{"compound": "(10-10) SrPt2Ge surface", "space_group": "P63/mmc, No. 194", "system": "3.8 Å thin film", "method": "HSE06 hybrid DFT", "calculated Eg [eV]": 0.00}
{"compound": "CeNi9Si2", "space_group": "I41/amd", "system": "neutral Ni vacancy (12-fold site), 24-atom cell, from the pure elements", "method": "DFT (PBEsol)", "energy of formation [eV]": 1.91}
{"compound": "zirconium diiodide", "system": "Cl replacing I (site 1 of 2) in a sheet, site fraction 1/24", "method": "HSE06 hybrid DFT", "ΔE_sub [eV]": -0.85}
{"compound": "Ba2AuCu", "space_group": "Pmc21, No. 26", "system": "neutral Ba vacancy (next to 4 Au and 3 Cu), cell size N_atoms = 32", "method": "HSE03", "near-Fermi-level density of states (DOS, window half-width ≈ 0.4 eV) [states/eV per atom]": 0.589}
{"compound": "LaTlSe2", "space_group": "R-3m, No. 166", "system": "neutral La vacancy, 28-atom supercell, referenced to the pure elements", "method": "DFT-LDA", "remark": "doubtful: it includes the strain energy of another functional's geometry", "energy of formation [eV]": 7.75}
{"compound": "Sn3Si5C3Ge5", "space_group": "Pm, No. 6", "system": "Sb replacing Ge (site 1 of 5), site fraction 1/10", "method": "PBEsol+D3", "near-Fermi-level density of states (DOS, window half-width ≈ 0.4 eV) [states/eV per atom]": 0.146}
{"compound": "SnGe7Se7Te", "space_group": "Pmm2, No. 25", "system": "neutral Se vacancy (site 4 of 5), 32-atom supercell, referenced to the pure elements", "method": "DFT (PBEsol)", "energy of formation [eV]": 1.83}
{"compound": "LuSc5IrO12", "space_group": "P1, No. 1", "method": "mBEEF", "remark": "doubtful: it includes the strain energy of another functional's geometry", "E_form [eV/atom]": -3.17}